Simulation summary

Al1 As1 Ga1 N1 in P3m1 was studied in PBE, where its electronic density of states near the Fermi level (within about 0.2 eV) equals 0.106 states/eV per atom.

Within PBE, CaNi2 in Fd-3m (on the lattice of CaPd2) is found to have an electronic density of states near the Fermi level (within about 0.2 eV) of 1.059 states/eV per atom, a spin polarisation in the vicinity of the Fermi level of -25.76 %, a G_VRH of 21.43 GPa, an E_Hill of 51.64 GPa, an elastic stiffness constant C11 of 53.89 GPa and an elastic stiffness constant C12 of 16.82 GPa.

B1 Os2 Sb1 in P2₁ (keeping the Fe₂BSb lattice) was studied in PBE, where its electronic density of states near the Fermi level (within about 0.2 eV) equals 0.566 states/eV per atom.

Within PBE, Heusler Ni₂FeSi in Fm3̄m is found to have an elastic stiffness constant C12 of 190.1 GPa, an elastic stiffness constant C44 of 90.99 GPa, a largest atomic spin magnetic moment of 2.708 μB and a Poisson's ratio (Hill) of 0.430.

Within LDA, C1 Mo1 N1 Nb1 in P3m1 (+1% [11̄00] uniaxial strain) is found to have an electronic density of states near the Fermi level (within about 0.2 eV) of 0.301 states/eV per atom.

Cl6 In1 Li1 Tl2 in P4/mmm was studied in r²SCAN, where its theoretical electronic band gap equals 2.13 eV.

Fe2 Nb1 in P6₃/mmc (keeping the Fe₂Mo lattice) was studied in PBEsol, where its nearest-neighbor distance averaged over all atoms equals 2.417 Å and its mean distance between the niobium site and the 16 closest atoms equals 2.744 Å.

magnesium hafnate in Cm was studied in SevenNet-l3i5 (machine-learned potential), where its G_VRH equals 56.96 GPa, its E_Hill equals 153.2 GPa, its Poisson's ratio (Hill) equals 0.344, its isotropic aggregate VP equals 5.619 km/s, its polycrystalline shear wave velocity equals 2.737 km/s and its Debye temperature (elastic) equals 412.2 K.

In the lab, HfC (Fm-3m) shows a bulk modulus of 241 GPa (298 K). Within PET-OMAD-S (machine-learned potential), NaCl-type hafnium carbide is found to have a bulk modulus K of 227 GPa.

TaNbSe8 in P422 was studied in PBEsol, where its formation energy equals -0.57 eV per atom.

Ag1 Cu1 in P4/mmm (-3% [001] uniaxial strain) was studied in PBEsol (remark: doubtful: the k-mesh, or the interpolation on it, may be too coarse), where its elastic strain energy equals 3.234 meV atom⁻¹ and its axial stress under uniaxial loading (tensile positive) equals -1.418 GPa.

Within PET-MAD-S 1.6 (machine-learned potential), Te8 W1 Zr1 in P422 (biaxially strained by +1.2% in the (001) plane) is found to have a volume of 31.5 A^3/atom.

Within PBEsol, beta-MoSi2 in P6222 is found to have a softest optical mode frequency at q = 0 (negative if unstable) of 192.8 cm-1.

Within HSE06@PBE, ordered Hf₀.₅Zr₀.₅O₂ in P4̄m2 is found to have a theoretical minimum vertical band gap of 6.391 eV.

ordered Ge₀.₅Si₀.₅O₂ in Cmmm was studied in WC, where its theoretical minimum vertical band gap equals 2.648 eV.

Within HSE06, a sheet of S2 Se2 Sn1 Zr1 is found to have a theoretical minimum vertical band gap of 1.115 eV.